DFT results

| crystal | system | functional | remark | quadrupole coupling C_Q of ¹⁷O [MHz] |
|---|---|---|---|---|
| amorphous In-Ga-Zn oxide (In:Ga:Zn = 1:3:2) | O atom (bonded to 1 In, 1 Ga and 1 Zn; 2.62 Å from the defect) at an O vacancy holding two H (charge 0; as two H on metals; the missing O was bonded to 2 Ga and 1 Zn; nearest metals Ga at 1.9 Å, Ga at 2.0 Å, Zn at 2.2 Å, Ga at 3.1 Å and Ga at 3.2 Å) | LAK on r²SCAN geometries | such values missed their lab check; a learned potential made the glass | 4.39 |
| amorphous InGaZnO4 of low density (4.75 g/cm³) | O atom (bonded to 2 In and 1 Ga; 2.84 Å from the defect) at interstitial H (charge -1; as H on metal; nearest metals In at 1.9 Å, In at 2.1 Å, In at 2.8 Å, In at 2.8 Å and Zn at 2.9 Å) | HSE06 on r²SCAN geometries | such values missed their lab check; a learned potential made the glass; the structure isn't a minimum in HSE06; usually not the lowest form at this charge | 4.33 |
| amorphous phase of In-Ga-Zn-O with 2:1:2 cation stoichiometry | O atom (bonded to 1 In and 2 Ga; to 1 In and 3 Ga without the defect; 3.56 Å from the defect) at interstitial H (charge +1; as a hydroxyl; nearest metals Zn at 2.4 Å, In at 2.5 Å, Ga at 2.5 Å, Ga at 2.5 Å and Zn at 2.6 Å) | LAK on r²SCAN geometries | such values missed their lab check; a learned potential made the glass; the sign means little, as η is near 1 | -3.73 |
| amorphous phase of In-Ga-Zn-O with 10:1:1 cation stoichiometry | O atom (bonded to 3 In and 1 Zn; 3.20 Å from the defect) at an O vacancy holding two H (charge +2; as one H on metal and a hydroxyl; the missing O was bonded to 2 In, 1 Ga and 1 Zn; nearest metals In at 2.1 Å, Zn at 2.2 Å, In at 2.2 Å, Ga at 2.4 Å and Ga at 3.7 Å) | LAK on r²SCAN geometries | such values missed their lab check; a learned potential made the glass | -1.62 |